Computed values

OH-terminated α-cristobalite SiO2(101) with 4.9 single Si-OH groups per nm², band of the Si-O stretch of OH bonded to Mo and Si (one mode per cell) at the reacting site after the step O-MoOCl3* + H → O-MoOCl2* + HCl (earlier: MoOCl4 binds at O-H and loses Cl as HCl), lateral cell size 1.6 nm²
functional: rev-vdW-DF2
remark: such values missed their lab check in r2SCAN+rVV10; the product may have lower forms; less sure, as it couples to atoms that were held
ω_harm: 807 cm⁻¹